We ran r2SCAN+rVV10 on a surface Ga atom (bonded to 3 O, and to O of the adsorbate; 0.1 Å below the adsorbate-free surface's top heavy atom) beside intact adsorbed acetylacetone (enol) on clean (010) surface of β-Ga$_{2}$O$_{3}$ (coverage = 0.73/nm2) (remark: the surface is metastable, as it has a lower form; at best metastable, as a reacted form is lower; a bond of the surface opens) and found that its distance from Ga to its nearest bonded O neighbour is 1.76 Å, its max. Ga-O bond distance is 1.87 Å and its bond length between surface Ga and adsorbate O is 1.88 Å.